{"compound": "YVO3", "space_group": "Pm-3m, no. 221", "method": "PET-OMat-S (machine-learned potential)", "remark": "not the ground state", "Hill shear modulus [GPa]": 58.51, "VRH Young's modulus [GPa]": 157.6, "C11 [GPa]": 270.0, "C12 [GPa]": 121.9, "C44 [GPa]": 49.97, "Poisson's ratio (Voigt–Reuss–Hill average)": 0.347}
{"compound": "Li4MgCdO4", "space_group": "C2/m", "method": "MACE-MPA-0 (machine-learned potential)", "Hill shear modulus [GPa]": 40.58, "VRH Young's modulus [GPa]": 103.3, "Poisson's ratio (Voigt–Reuss–Hill average)": 0.273, "longitudinal sound velocity vl (polycrystalline) [km/s]": 6.254, "isotropic aggregate VS [km/s]": 3.495, "Debye temperature derived from elastic moduli [K]": 514.4}